Compound, Symmetry, Method, Remark, Mixing enthalpy with respect to Pa3̄ PtN₂ and Pa3̄ PtP₂ [meV per atom]
N₅P₃Pt₄, "R3, rhombohedral", optB86b-vdW, doubtful: it includes the strain energy of another functional's geometry, 6.594
NPPt, "P2₁3, cubic", r2SCAN, -, -145.7